DFT results

Compound & Space group & System & Theory & Remark & Net moment [μB/atom] \\
\hline
BaSrMn₂O₆ & P6₃/mmc & (0001) biaxial strain, ε = +3% & HSEsol & not the ground state & 0.60 \\
hexagonal Gd2O3 & P-3m1 & +1% biaxial strain in the (0001) plane & HSE06 & - & 2.80 \\